Simulation summary

Task: estimate the HSE06 + spin-orbit coupling result for Ge/SiGe (Ge content 31.25%), strained to Si0.375Ge0.625 (001).
Answer: conduction band offset (Si0.6875Ge0.3125 relative to Ge) -0.450 eV, valence band offset (Ge relative to Si0.6875Ge0.3125) 0.570 eV, calculated bandgap of Ge 0.695 eV and calculated bandgap of Si0.6875Ge0.3125 0.814 eV

Q: What does HSE06 + spin-orbit coupling give for In0.75Al0.1875Ga0.0625As/In0.1875Al0.8125As0.25Sb0.75, strained to In0.875Al0.125As (001)?
A: The conduction band offset (In0.1875Al0.8125As0.25Sb0.75 relative to In0.75Al0.1875Ga0.0625As) is 1.09 eV, the valence band offset (In0.75Al0.1875Ga0.0625As relative to In0.1875Al0.8125As0.25Sb0.75) is -0.308 eV, the calculated bandgap of In0.75Al0.1875Ga0.0625As is 0.651 eV and the calculated bandgap of In0.1875Al0.8125As0.25Sb0.75 is 1.44 eV.

Q: What does HSE06 + spin-orbit coupling give for InGaAs (In content 50%)/Al0.25Ga0.75As0.125Sb0.875, strained to InP (001)?
A: The conduction band offset (Al0.25Ga0.75As0.125Sb0.875 relative to In0.5Ga0.5As) is 0.888 eV, the valence band offset (In0.5Ga0.5As relative to Al0.25Ga0.75As0.125Sb0.875) is -0.634 eV, the calculated bandgap of In0.5Ga0.5As is 0.652 eV and the calculated bandgap of Al0.25Ga0.75As0.125Sb0.875 is 0.906 eV.

Q: What does HSE06 + spin-orbit coupling give for GaAsSb (Sb content 62.5%)/In0.1875Al0.75Ga0.0625As0.9375Sb0.0625, strained to InP (001)?
A: The conduction band offset (In0.1875Al0.75Ga0.0625As0.9375Sb0.0625 relative to GaAs0.375Sb0.625) is 0.258 eV, the valence band offset (GaAs0.375Sb0.625 relative to In0.1875Al0.75Ga0.0625As0.9375Sb0.0625) is 0.762 eV, the calculated bandgap of GaAs0.375Sb0.625 is 0.648 eV and the calculated bandgap of In0.1875Al0.75Ga0.0625As0.9375Sb0.0625 is 1.67 eV.